1. Y2PtSi3 in Imm2, orthorhombic: DFT (r2SCAN) mean Bader charge (Y) 1.74 e, mean Bader charge (Pt) -2.17 e, mean Bader charge (Si) -0.44 e
2. Y2Ir2Si2C in C2/m, monoclinic: DFT (r2SCAN) mean Bader charge (Y) 1.72 e, mean Bader charge (Ir) -1.26 e, mean Bader charge (Si) 0.09 e, mean Bader charge (C) -1.10 e
3. Sc8AsP3Te4 in R-3m, rhombohedral: DFT (r2SCAN) mean Bader charge (Sc) 1.63 e, mean Bader charge (As) -1.85 e, mean Bader charge (P) -1.98 e, mean Bader charge (Te) -1.30 e
4. C12H21BrO3 in P-1, triclinic: r²SCAN+rVV10 mean Bader charge (C) 0.22 e, mean Bader charge (H) 0.06 e, mean Bader charge (O) -1.19 e, mean Bader charge (Br) -0.23 e
5. CaCoIr in Imma: DFT (r2SCAN) mean Bader charge (Ca) 1.32 e, mean Bader charge (Co) -0.08 e, mean Bader charge (Ir) -1.24 e
6. NaLiGa2Cl8 in I-4m2, tetragonal: r²SCAN+rVV10 mean Bader charge (Na) 0.90 e, mean Bader charge (Li) 0.94 e, mean Bader charge (Ga) 1.67 e, mean Bader charge (Cl) -0.65 e
7. Sr2Mg3AgSn4 in P-4m2, tetragonal: DFT (r2SCAN) mean Bader charge (Sr) 1.39 e, mean Bader charge (Mg) 1.44 e, mean Bader charge (Ag) -0.54 e, mean Bader charge (Sn) -1.64 e
8. zinc indium sulfide in P2/m, monoclinic: r²SCAN+rVV10 mean Bader charge (Zn) 0.96 e, mean Bader charge (In) 1.41 e, mean Bader charge (S) -0.94 e
9. Ca5Au2Ge in I4/mcm, tetragonal: DFT (r2SCAN) mean Bader charge (Ca) 1.31 e, mean Bader charge (Au) -1.94 e, mean Bader charge (Ge) -2.69 e
10. AgSe2O5 in Pbcn: DFT (r2SCAN) mean Bader charge (Ag) 1.12 e, mean Bader charge (Se) 2.07 e, mean Bader charge (O) -1.05 e
11. Hf2NbAg in P4/mmm, tetragonal: DFT (r2SCAN) mean Bader charge (Hf) 0.89 e, mean Bader charge (Nb) -0.60 e, mean Bader charge (Ag) -1.18 e
12. BaRhAl2 in Cmcm, orthorhombic: DFT (r2SCAN) mean Bader charge (Ba) 1.15 e, mean Bader charge (Rh) -3.37 e, mean Bader charge (Al) 1.11 e